Simulation summary

DFT-r2SCAN run on monoclinic Hf6C5 [C2/m] finished: stiffness matrix element C44 = 167 GPa, stiffness matrix element C55 = 170 GPa, stiffness matrix element C66 = 163 GPa, stiffness matrix element C15 = -7.8 GPa, stiffness matrix element C25 = 11.4 GPa, stiffness matrix element C35 = 1.6 GPa
DFT-r2SCAN run on hexagonal ScMn6GaGe5 [P-6m2] finished: stiffness matrix element C11 = 255 GPa, stiffness matrix element C12 = 67.7 GPa, stiffness matrix element C13 = 62.7 GPa, stiffness matrix element C33 = 280 GPa, stiffness matrix element C44 = 84.7 GPa
DFT-r2SCAN run on tetragonal BaPdCuSb2 [P4/nmm] finished: stiffness matrix element C11 = 103 GPa, stiffness matrix element C12 = 49.2 GPa, stiffness matrix element C13 = 54.3 GPa, stiffness matrix element C33 = 106 GPa, stiffness matrix element C44 = 32.1 GPa, stiffness matrix element C66 = 29.3 GPa
DFT-r2SCAN run on orthorhombic TiTaRh [Cmcm] finished: stiffness matrix element C44 = 101 GPa, stiffness matrix element C55 = 70.8 GPa, stiffness matrix element C66 = 77.2 GPa
DFT-r2SCAN run on trigonal Y3Cu2Ga [P-3m1] finished: stiffness matrix element C11 = 122 GPa, stiffness matrix element C12 = 52.6 GPa, stiffness matrix element C13 = 45.3 GPa, stiffness matrix element C33 = 130 GPa, stiffness matrix element C44 = 35.3 GPa, stiffness matrix element C14 = -5.9 GPa
DFT-r2SCAN run on orthorhombic yttrium trifluoride [Cmcm] finished: stiffness matrix element C11 = 217 GPa, stiffness matrix element C12 = 86.0 GPa, stiffness matrix element C13 = 86.4 GPa, stiffness matrix element C22 = 169 GPa, stiffness matrix element C23 = 57.5 GPa, stiffness matrix element C33 = 223 GPa
r2SCAN+rVV10 run on monoclinic C4H5N9Zn [P21/c] finished: stiffness matrix element C46 = -0.9 GPa
r2SCAN+rVV10 run on C12H16FNO4 [P-1] finished: stiffness matrix element C24 = 1.2 GPa, stiffness matrix element C25 = -0.9 GPa, stiffness matrix element C26 = -0.6 GPa, stiffness matrix element C34 = -1.0 GPa, stiffness matrix element C35 = -3.5 GPa, stiffness matrix element C36 = -2.0 GPa
DFT-r2SCAN run on tetragonal EuRh2As2 [I4/mmm] finished: stiffness matrix element C11 = 170 GPa, stiffness matrix element C12 = 74.5 GPa, stiffness matrix element C13 = 62.9 GPa, stiffness matrix element C33 = 84.4 GPa, stiffness matrix element C44 = 13.4 GPa, stiffness matrix element C66 = 83.2 GPa
r2SCAN+rVV10 run on C18H21O6P [P1] finished: stiffness matrix element C11 = 24.0 GPa, stiffness matrix element C12 = 8.9 GPa, stiffness matrix element C13 = 6.0 GPa, stiffness matrix element C22 = 18.2 GPa, stiffness matrix element C23 = 8.7 GPa, stiffness matrix element C33 = 20.8 GPa
DFT-r2SCAN run on SrAu2F8 [I-4] finished: stiffness matrix element C16 = -6.9 GPa
DFT-r2SCAN run on monoclinic Sc5PS5 [C2/m] finished: stiffness matrix element C44 = 47.2 GPa, stiffness matrix element C55 = 71.7 GPa, stiffness matrix element C66 = 49.0 GPa, stiffness matrix element C15 = -15.5 GPa, stiffness matrix element C25 = 2.1 GPa, stiffness matrix element C35 = 18.0 GPa